First-principles data

According to r²SCAN+rVV10, CaIn₂Te₄ (P4/nbm) has a calculated band gap E_g of 0.8 eV.
According to r²SCAN, NSc₂Ta₂ (P4/nmm) has a calculated band gap E_g of 0.0 eV.
According to HSE, As₂Cu₁₅O₂₀ (P1̄) has a calculated band gap E_g of 1.9 eV.
According to r²SCAN, Bi₃CaMg₅ (P3̄m1) has a calculated band gap E_g of 0.0 eV.
At the HSE level, CaScVO4 (Pnma) shows a calculated band gap E_g of 2.9 eV.
According to r²SCAN+rVV10, Au2MoS4 (I-4) (remark: without spin-orbit coupling) has a calculated band gap E_g of 0.2 eV.
At the r²SCANh level, B₂Be₇C₃ (P6₃mc) shows a calculated band gap E_g of 1.3 eV.
According to r²SCAN+rVV10, La₂MgSnTe₆ (C2/m) has a calculated band gap E_g of 0.0 eV.
According to r²SCAN+rVV10, IrSb (P6₃/mmc) (non-spin-polarized) has a calculated band gap E_g of 0.0 eV.
According to DD-r²SCANH, Al₂MgO₄ (Pmn2₁) has a calculated band gap E_g of 7.9 eV.
According to G0W0 with spin-orbit coupling, AsLiSr (Pnma) has a calculated band gap E_g of 2.1 eV.
At the r²SCAN level, ScTaCo6 (Fm-3m) shows a calculated band gap E_g of 0.0 eV.